Simulation summary

At the DFT (PBE) level, a (001)-oriented surface of tetragonal BaO2 in I4/mmm (6.9 Å film) shows an ionization potential (IP) of 4.38 eV.
At the DFT (PBE) level, a tin atom occupying a cadmium lattice site (site 2 of 2) in Cd2 Mg1 O6 Zn3 in Cm (1 in 6) shows a substitution energy E_sub of -0.22 eV.
According to r2SCAN meta-GGA, a (001)-oriented surface of karrooite (MgTi2O5) (10.0 Å film) has a specific surface energy of 1.41 J/m².
According to DFT (PBE), a (110)-oriented surface of rock-salt CsCl (7.5 Å film) has an E_vac − E_CBM of 1.44 eV.
At the DFT-LDA level, a (11-20)-oriented surface of Ca2 N1 in R-3m (3.6 Å film) shows a density of states within about 0.2 eV of the Fermi energy of 0.359 states/eV per atom.
At the DFT (PBEsol) level, a neutral vacant potassium site in I2 K1 Na1 in R-3m (28-atom cell, from the pure elements) shows a formation energy of 4.07 eV.
At the DFT (PBEsol) level, a cobalt atom occupying a nickel lattice site (site 1 of 2) in Mn1 Ni2 O6 Ti1 in R3 (1 in 8) shows an a-axis length of 4.905 Å, a c-axis length of 13.54 Å, an average distance from the dopant site to its 6 nearest neighbors of 2.020 Å and a ΔV/V (per-atom volumes) of 0.214 %.
According to DFT-LDA, an aluminum atom occupying a cadmium lattice site (site 2 of 2) in Cd4 Pb1 Se5 in Imm2 (25% Al) has an a-axis length of 4.109 Å, a unit-cell parameter b of 22.91 Å, a c-axis length of 5.780 Å, an average distance from the dopant site to its 4 nearest neighbors of 2.418 Å and a ΔV/V (per-atom volumes) of -6.830 %.
At the DFT (PBEsol) level, C substituting for N (site 2 of 3) in YSc4N5 in R-3m (1 in 15) (remark: doubtful) shows a substitution energy E_sub of 4.15 eV.
At the SevenNet-l3i5 (machine-learned potential) level, Ag11 Cu1 Sn4 in Pmm2 shows a polycrystalline shear modulus in the Voigt-Reuss-Hill approximation of 10.86 GPa, a Young's modulus E in the Hill approximation of 31.19 GPa and a ν (Hill average) of 0.436.
At the GFN1-xTB (tight binding) level, a phosphorus atom occupying a silicon lattice site (site 5 of 6) in C7 Nb1 Si6 in R3m (16.7% P) shows a density of states within about 0.4 eV of the Fermi energy of 0.299 states/eV per atom.
At the DFT (PBE) level, a (101)-oriented surface of La2 O2 Te1 in I4/mmm (3.9 Å film) shows an ionization potential (IP) of 3.42 eV.
At the MACE-MPA-0 (machine-learned potential) level, Hf3Zr3N4O6 in Cm shows a polycrystalline shear modulus in the Voigt-Reuss-Hill approximation of 76.27 GPa, a Young's modulus E in the Hill approximation of 199.7 GPa and a ν (Hill average) of 0.309.
At the PBE+D3(BJ) level, Ca2 O1 Pb1 Sr1 in P4/mmm shows a bulk modulus B of 52 GPa.
At the rSCAN level, Al4 Li9 in P-1 shows a density of states within about 0.4 eV of the Fermi energy of 0.234 states/eV per atom.
According to DFT (PBEsol), the (010) surface of Ni2GeSi in Pmc21 (16.9 Å film) has a specific surface energy of 2.25 J/m².
At the LAK level, a (010)-oriented surface of O5 Ta2 in Pmmn (19.5 Å film) shows an E_vac − E_CBM of 4.36 eV. Experiment gives O5 Ta2 (phase not stated) an electron affinity of 3.3 eV.
According to DFT (PBEsol), the (110) surface of zinc-blende ZnSe in F-43m (10.1 Å film) has a specific surface energy of 0.42 J/m². As measured, the (110) surface of ZnSe (F-43m) has a surface energy of 0.6 J/m² ((110) face, fracture energy, fracture experiments).
According to PET-OMat-S+D3(BJ) (machine-learned potential), an indium atom occupying a silicon lattice site (site 3 of 3) in Ba1 Si2 in Pnma (1 in 16) has a substitution energy E_sub of 0.56 eV.
At the DFT (PBEsol) level, a sheet of AlGa7Te4Se4 (remark: doubtful: the cell and its end members may not have kept one structure) shows a ΔE_mix vs. isostructural 2D Ga2TeSe and 2D Al2TeSe of -11.02 meV/atom.
At the PBE+D3(BJ) level, a 2D slab of P1 Te2 Ti1 Zr1 in C2/m (2 layers) shows a cleavage energy of 0.60 J/m².
At the PBE+D3 level, a neutral In-on-Ga antisite (site 2 of 2) in InGa2Al3P6 in Cm (36-atom cell, from the pure elements) (remark: doubtful: it includes the strain energy of another functional's geometry) shows a formation energy of 0.65 eV.
At the WC level, a (100)-oriented surface of Al2 Ga1 P3 in Imm2 (5.8 Å film) shows an ionization potential (IP) of 5.58 eV.
At the optB88-vdW level, the (010) surface of Ge5Si in Imm2 (18.2 Å film, hydrogen-capped) shows an E_vac − E_CBM of 4.00 eV.
According to TPSS, a neutral vacant arsenic site (site 2 of 2) in As2 Mo1 Nb1 in P-3m1 (32-atom cell, from the pure elements) (remark: doubtful: it includes the strain energy of another functional's geometry) has a formation energy of 3.20 eV.
At the PW91 level, a (11-20)-oriented surface of C1 Ge1 Si2 in P3m1 (10.4 Å film) shows a work function φ of 4.35 eV.
According to DFT (PBE), a (111)-oriented surface of fluorite CdF2 in Fm-3m (15.8 Å film) has an average distance from each atom to its closest neighbor of 2.374 Å, a distance between the top and bottom atomic planes of the slab of 14.26 Å and a minimum nearest-neighbour distance of 2.373 Å.
According to DFT (PBEsol), Si substituting for Al in InGaAlN3 in P3m1 (1 in 4) has an a-axis length of 3.251 Å, a c-axis length of 8.104 Å, an average distance from the dopant site to its 4 nearest neighbors of 1.826 Å and a ΔV/V (per-atom volumes) of -0.073 %.
According to r2SCAN meta-GGA, Ge4BiSb3Te10 in Pm has an E_f of -0.07 eV atom⁻¹.
At the DFT (PBEsol) level, a neutral aluminum antisite on the gallium site (site 2 of 2) in Al1 As3 Ga1 In1 in P1 (24-atom cell) shows a mean outward displacement of first-shell atoms from the defect site of -0.001 Å and a maximum atomic displacement in the host lattice of 0.006 Å.
According to PET-OMAD-S (machine-learned potential), a (110)-oriented surface of CsCl-type RbBr (11.5 Å film) has a specific surface energy of 0.16 J/m².
At the PW91 level, the (110) surface of HfNiSi in F-43m (8.1 Å film) shows an ionization potential (IP) of 3.62 eV.